Compound; Symmetry; Method; Result
Sn2ZnEr; P4/nmm; r²SCAN; "electric field gradient Vzz at Zn -1.61 ×10²¹ V/m²; Zn quadrupolar asymmetry parameter ηQ 0.00; magnitude of the Zn quadrupole coupling constant 4.75 MHz; highest nuclear quadrupole resonance frequency of zinc 1.42 MHz"
Sc2Rb2Sb2S; I4/mmm; r2SCAN+rVV10; "electric field gradient Vzz at Rb -1.86 ×10²¹ V/m²; Rb quadrupolar asymmetry parameter ηQ 0.00; magnitude of the Rb quadrupole coupling constant 6.02 MHz; highest nuclear quadrupole resonance frequency of rubidium 3.01 MHz; electric field gradient Vzz at Sc -3.70 ×10²¹ V/m²; Sc quadrupolar asymmetry parameter ηQ 0.89"
Pd12Mn3Te; P4/mmm; r²SCAN; "electric field gradient Vzz at Te 9.44 ×10²¹ V/m²; Te quadrupolar asymmetry parameter ηQ 0.00"
Y8Ge3Te4S; R-3m; r2SCAN+rVV10; "electric field gradient Vzz at Ge -1.01 ×10²¹ V/m²; Ge quadrupolar asymmetry parameter ηQ 0.56; magnitude of the Ge quadrupole coupling constant 4.77 MHz; highest nuclear quadrupole resonance frequency of germanium 0.775 MHz; electric field gradient Vzz at S 0.34 ×10²¹ V/m²; S quadrupolar asymmetry parameter ηQ 0.00"
AuAsF6; C2/c; r²SCAN; "electric field gradient Vzz at As 11.4 ×10²¹ V/m²; As quadrupolar asymmetry parameter ηQ 0.10; magnitude of the As quadrupole coupling constant 85.9 MHz; highest nuclear quadrupole resonance frequency of arsenic 43.0 MHz"
RaSrCaMoO6; F-43m; r²SCAN; "electric field gradient Vzz at Ra 0.00 ×10²¹ V/m²; electric field gradient Vzz at Sr 0.00 ×10²¹ V/m²; electric field gradient Vzz at Ca 0.00 ×10²¹ V/m²; electric field gradient Vzz at Mo 0.00 ×10²¹ V/m²; electric field gradient Vzz at O 0.90 ×10²¹ V/m²; O quadrupolar asymmetry parameter ηQ 0.42"
PrCr2Si2C; P4/mmm; r²SCAN; "electric field gradient Vzz at C 2.56 ×10²¹ V/m²; C quadrupolar asymmetry parameter ηQ 0.00"
Ti5Fe4Ga; P4/mmm; r²SCAN; "electric field gradient Vzz at Ga -2.91 ×10²¹ V/m²; Ga quadrupolar asymmetry parameter ηQ 0.00; magnitude of the Ga quadrupole coupling constant 12.0 MHz; highest nuclear quadrupole resonance frequency of gallium 6.02 MHz"
In3CrTi4; P4/mmm; r²SCAN; "electric field gradient Vzz at Cr 6.11 ×10²¹ V/m²; Cr quadrupolar asymmetry parameter ηQ 0.00; magnitude of the Cr quadrupole coupling constant 22.2 MHz; highest nuclear quadrupole resonance frequency of chromium 11.1 MHz"
Zn2Ni2La3Si4; Immm; r²SCAN; "electric field gradient Vzz at Zn 4.41 ×10²¹ V/m²; Zn quadrupolar asymmetry parameter ηQ 0.13; magnitude of the Zn quadrupole coupling constant 13.0 MHz; highest nuclear quadrupole resonance frequency of zinc 3.89 MHz"
AlPbBrCl4; C2/m; r2SCAN+rVV10; "electric field gradient Vzz at Br -18.5 ×10²¹ V/m²; Br quadrupolar asymmetry parameter ηQ 0.40; magnitude of the Br quadrupole coupling constant 138 MHz; highest nuclear quadrupole resonance frequency of bromine 70.7 MHz"
Ag3RbTeSe; C2/m; r2SCAN+rVV10; "electric field gradient Vzz at Se 5.59 ×10²¹ V/m²; Se quadrupolar asymmetry parameter ηQ 0.10"
YFe4Zn; F-43m; r²SCAN; "electric field gradient Vzz at Y 0.00 ×10²¹ V/m²; electric field gradient Vzz at Fe -8.04 ×10²¹ V/m²; Fe quadrupolar asymmetry parameter ηQ 0.00; electric field gradient Vzz at Zn 0.00 ×10²¹ V/m²"
Zn8LaCa3; P3m1; r²SCAN; "electric field gradient Vzz at La 2.55 ×10²¹ V/m²; La quadrupolar asymmetry parameter ηQ 0.00; magnitude of the La quadrupole coupling constant 12.7 MHz; highest nuclear quadrupole resonance frequency of lanthanum 2.72 MHz"
GaSr2GeN; P21/m; r²SCAN; "electric field gradient Vzz at Ga 16.6 ×10²¹ V/m²; Ga quadrupolar asymmetry parameter ηQ 0.47; magnitude of the Ga quadrupole coupling constant 68.6 MHz; highest nuclear quadrupole resonance frequency of gallium 35.5 MHz; electric field gradient Vzz at Ge 3.06 ×10²¹ V/m²; Ge quadrupolar asymmetry parameter ηQ 0.68"
YMgGaSn; Pmmm; r²SCAN; "electric field gradient Vzz at Ga -9.15 ×10²¹ V/m²; Ga quadrupolar asymmetry parameter ηQ 0.75; magnitude of the Ga quadrupole coupling constant 37.9 MHz; highest nuclear quadrupole resonance frequency of gallium 20.6 MHz; electric field gradient Vzz at Sn 15.3 ×10²¹ V/m²; Sn quadrupolar asymmetry parameter ηQ 0.78"
PbCu4(SeO3)4Br2; C2/c; r2SCAN+U; "electric field gradient Vzz at Pb -2.93 ×10²¹ V/m²; Pb quadrupolar asymmetry parameter ηQ 1; electric field gradient Vzz at Br 6.64 ×10²¹ V/m²; Br quadrupolar asymmetry parameter ηQ 0.25; magnitude of the Br quadrupole coupling constant 49.5 MHz; highest nuclear quadrupole resonance frequency of bromine 25.0 MHz"
NpBi2Rb3Se6; C2/m; r2SCAN+rVV10; "electric field gradient Vzz at Bi -4.40 ×10²¹ V/m²; Bi quadrupolar asymmetry parameter ηQ 0.00; magnitude of the Bi quadrupole coupling constant 44.9 MHz; highest nuclear quadrupole resonance frequency of bismuth 7.49 MHz"
AgCs2Cl2F2; Cmce; r2SCAN+rVV10; "electric field gradient Vzz at Cl 13.7 ×10²¹ V/m²; Cl quadrupolar asymmetry parameter ηQ 0.07; magnitude of the Cl quadrupole coupling constant 27.1 MHz; highest nuclear quadrupole resonance frequency of chlorine 13.6 MHz; electric field gradient Vzz at F 12.6 ×10²¹ V/m²; F quadrupolar asymmetry parameter ηQ 0.13"
GaZn2Ti9; P4/mmm; r²SCAN; "electric field gradient Vzz at Zn -0.21 ×10²¹ V/m²; Zn quadrupolar asymmetry parameter ηQ 0.00; magnitude of the Zn quadrupole coupling constant 0.623 MHz; highest nuclear quadrupole resonance frequency of zinc 0.187 MHz; electric field gradient Vzz at Ga -0.55 ×10²¹ V/m²; Ga quadrupolar asymmetry parameter ηQ 0.00"
chalcopyrite-type CuPN2; -; r²SCAN; "electric field gradient Vzz at N 5.16 ×10²¹ V/m²; N quadrupolar asymmetry parameter ηQ 0.78; magnitude of the N quadrupole coupling constant 2.55 MHz; highest nuclear quadrupole resonance frequency of nitrogen 2.41 MHz"
La3Co2B2N3; I4/mmm; r²SCAN; "electric field gradient Vzz at Co 4.54 ×10²¹ V/m²; Co quadrupolar asymmetry parameter ηQ 0.00; magnitude of the Co quadrupole coupling constant 46.2 MHz; highest nuclear quadrupole resonance frequency of cobalt 9.89 MHz; electric field gradient Vzz at B -1.18 ×10²¹ V/m²; B quadrupolar asymmetry parameter ηQ 0.00"
GaCuNiBa; R3m; r²SCAN; "electric field gradient Vzz at Ga 12.0 ×10²¹ V/m²; Ga quadrupolar asymmetry parameter ηQ 0.00; magnitude of the Ga quadrupole coupling constant 49.7 MHz; highest nuclear quadrupole resonance frequency of gallium 24.8 MHz"
Ca3Ag4Al2; C2/m; r²SCAN; "electric field gradient Vzz at Al 2.20 ×10²¹ V/m²; Al quadrupolar asymmetry parameter ηQ 0.59; magnitude of the Al quadrupole coupling constant 7.80 MHz; highest nuclear quadrupole resonance frequency of aluminum 2.21 MHz"